Calculated properties

HSE06 hybrid DFT predicts that a neutral S-site vacancy (site 2 of 3) in Zn₆S₅Se (space group No. 21) (24-atom supercell) has a computed widest band gap in the vicinity of the Fermi level of 2.509 eV and a computed ε(lowest unoccupied) − ε(highest occupied) of 2.509 eV.